Computed values

According to r2SCAN meta-GGA, orthorhombic AlCu₂ (Cmcm) has a plasma frequency ω_p of 7.74 eV, an rms band velocity at the Fermi level of 11.1 ×10⁵ m/s, a product of resistivity and mean free path of 9.32 ×10⁻¹⁶ Ω m², a smallest intraband plasma frequency of 7.32 eV, a largest principal value of ω_p of 8.27 eV and a best-axis ρλ of 8.29 ×10⁻¹⁶ Ω m².

According to r2SCAN meta-GGA, orthorhombic AlZnCu₂ (Pmm2) has a C11 of 191 GPa, a C12 of 85.8 GPa, a C13 of 125 GPa, a C22 of 258 GPa, a C23 of 81.4 GPa and a C33 of 178 GPa.

According to r2SCAN+rVV10, K2Se5S4 (P1) has a hole mass m_h at 16° off the b-axis of 2.4 m0, a m_h* at 4° from [111̄] of 4.7 m0 and a hole effective mass at 25° from the a* axis of 38 m0.

At the r2SCAN+rVV10 level, rhombohedral CeRaAs₂ (R3̄m) shows an E_f of -1.39 eV/atom.

At the r2SCAN+rVV10 level, trigonal Y₂PoS₂ (P3̄m1) shows a main component V_zz of the EFG tensor at Y of 2.15 ×10²¹ V/m², an asymmetry parameter η of the Y EFG tensor of 0.00, a main component V_zz of the EFG tensor at Po of 0.62 ×10²¹ V/m², an asymmetry parameter η of the Po EFG tensor of 0.00, a main component V_zz of the EFG tensor at S of -1.19 ×10²¹ V/m² and an asymmetry parameter η of the S EFG tensor of 0.00.

At the r2SCAN meta-GGA level, trigonal Ag₂LuErO₄ (P3̄m1) shows a minimum silver–oxygen bond distance d_min of 2.06 Å, a minimum lutetium–oxygen bond distance d_min of 2.23 Å and a minimum erbium–oxygen bond distance d_min of 2.24 Å.

At the r2SCAN meta-GGA level, LaY2Ni (Cmcm) shows an avg. Bader charge (La) of 0.50 e, an avg. Bader charge (Y) of 0.87 e and an avg. Bader charge (Ni) of -2.25 e.

At the r2SCAN meta-GGA level, La2GaN3 (C2/c) shows a shear modulus of 64.1 GPa, a Young's modulus of 166 GPa, a ν of 0.29, a density of 6.92 g/cc, a B of 129 GPa and a universal elastic anisotropy index of 0.63. In the lab, La2GaN3 (phase not stated) shows a density of 6.97 g/cm³ (167 K, calculated from X-ray cell).

According to r2SCAN+rVV10, triclinic C₁₀H₁₆Cu₃N₁₀Zn (P1̄) has a saturation magnetization of 0.028 T.

At the r2SCAN+rVV10 level, AgMnTe4 (C2/m) shows a main component V_zz of the EFG tensor at Ag of -9.94 ×10²¹ V/m², an asymmetry parameter η of the Ag EFG tensor of 0.05, a main component V_zz of the EFG tensor at Mn of 1.58 ×10²¹ V/m², an asymmetry parameter η of the Mn EFG tensor of 0.28, a Mn quadrupolar coupling constant C_Q (absolute value) of 12.6 MHz and a highest ν_NQR(Mn) of 3.74 MHz.

At the r2SCAN+rVV10 shifted to the HSE06 gap level, tetragonal Mg₂BaSb₂ (I4/mmm) shows a theoretical offset of the absorption onset above the band gap of 0.68 eV, an E_onset (direct absorption, α = 10/μm) of 2.23 eV, a coefficient of direct absorption for 589 nm light of 5.0 per μm and an ideal solar conversion efficiency of a 0.5 micron thick PV cell without phonon-assisted absorption of 15.0 %.

At the r2SCAN+rVV10 level, rhombohedral K₅Rb₃Cl₈ (R3̄m) shows a 4p-projected electron count per Rb site in the occupied bands of 6.0, a barycentre of the filled part of the Rb 4p band referenced to the valence band edge E_v of -8.13 eV, a 3p-projected electron count per K site in the occupied bands of 6.0, a barycentre of the filled part of the K 3p band referenced to the valence band edge E_v of -10.84 eV, a 3p-projected electron count per Cl site in the occupied bands of 5.8 and a barycentre of the filled part of the Cl 3p band referenced to the valence band edge E_v of -0.40 eV.

According to r2SCAN+rVV10, rhombohedral Ir₃La₈Te₄Se (R3̄m) has a plasma frequency ω_p of 2.25 eV, an rms band velocity at the Fermi level of 2.96 ×10⁵ m/s, a product of resistivity and mean free path of 31.3 ×10⁻¹⁶ Ω m², a smallest intraband plasma frequency of 1.89 eV, a largest principal value of ω_p of 2.84 eV and a best-axis ρλ of 22.1 ×10⁻¹⁶ Ω m².

According to r2SCAN meta-GGA, tetragonal U₄LuO₄S₅ (I4/mmm) has a shear modulus of 57.7 GPa, a Young's modulus of 146 GPa, a ν of 0.27, a density of 8.89 g/cc, a B of 104 GPa and a universal elastic anisotropy index of 0.24.

At the r2SCAN meta-GGA level, hexagonal PdIrRe₆ (P6̄m2) shows an unscreened free-carrier plasma energy ħω_p of 4.98 eV, a minimum unscreened plasma energy over polarizations of 4.61 eV, an energy of the lowest-lying plasmon of 14.17 eV, a solar absorptivity of the opaque material of 40 %, a T_vis of a 10 nm film of 15 % and a width of the energy range where the principal components of Re ε differ in sign of 0.00 eV.

At the r2SCAN meta-GGA level, tetragonal AlZn₂Mo (P4/mmm) shows a reflectance at a wavelength of 450 nm of 40 %, a reflectance at a wavelength of 550 nm of 39 %, a reflectance at a wavelength of 633 nm of 42 % and a reflectance at a wavelength of 650 nm of 42 %.

According to r2SCAN meta-GGA, Mn3Al9Ge (P63/mmc) has a minimum manganese–aluminum bond distance d_min of 2.44 Å and a minimum manganese–germanium bond distance d_min of 2.48 Å.

At the r2SCAN meta-GGA level, rhombohedral MgLa₂SiO₆ (R3̄) shows a theoretical band gap of 4.44 eV.

At the r2SCAN meta-GGA level, tetragonal InZnPt₆ (P4/mmm) shows a volume-normalised absorption cross-section of a small spherical particle in water over 400–700 nm of 13 μm²/μm³ and a volume-normalised absorption cross-section of a small spherical particle in water over 700–1350 nm of 4.7 μm²/μm³.

At the r2SCAN meta-GGA level, tetragonal PdNi₃Y₂As₄ (P4̄m2) shows an ε_1 at 633 nm of 1.4 and an ε_2 at 633 nm of 16.

At the r2SCAN meta-GGA level, tetragonal Sn₄CuCo (P4/mmm) shows a magnetization M of 0.00 μ_B/atom.

According to r2SCAN+U shifted to the HSE06 gap, monoclinic Ni₂CuRb₃F₉ (C2/m) has an E_onset (direct absorption, α = 1/μm) of 4.86 eV, a theoretical offset of the absorption onset above the band gap of 0.53 eV, an E_onset (direct absorption, α = 10/μm) of 6.21 eV, a coefficient of direct absorption for 589 nm light of 0.00 per μm and an ideal solar conversion efficiency of a 0.5 micron thick PV cell without phonon-assisted absorption of 0.0 %.

According to r2SCAN meta-GGA, monoclinic Ga₂Pt₈Ge (C2/m) has a minimum platinum–germanium bond distance d_min of 2.47 Å and a minimum platinum–gallium bond distance d_min of 2.53 Å.

According to r2SCAN meta-GGA, rhombohedral ScYO₃ (R3̄) has an energy separation ΔE to the next valence band of 0.01 eV.